Simulation summary

Crystal	Case	Theory	Remark	Transition level above valence band of amorphous HfO2 (+1/0) [eV]
V_O near the a-HfO2/a-SiO2 interface	z = 2.7 Å into amorphous HfO2, with z = 0 at interface 1	r²SCAN	one site in one model; the glass itself may hold the carrier; the same calculation in HSE06 missed its lab check	3.61